- In2O3 with an amorphous structure, In atom (with a share of the trapped electrons; neighbours O at 2.16, 2.22, 2.27 and 2.33 Å; nearest metal In at 2.83 Å; 3.34 Å from the defect) at interstitial H (charge -1; as a hydroxyl; nearest metals In at 2.5 Å, In at 2.6 Å, In at 2.8 Å, In at 2.8 Å and In at 3.0 Å): HSE06 ΔSCF on r²SCAN geometries (remark: not checked against measurements; a learned potential made the glass; it may ionize in a larger cell; metals trap two of the electrons, and in HSE06 such forms are almost never as stable as charge +1; includes a lasting rearrangement of the glass; without the cell's charged background, about 0.2 eV higher per unit of positive charge) In 3d core-level shift (CLS) from the mean In binding energy in the pristine film -0.37 eV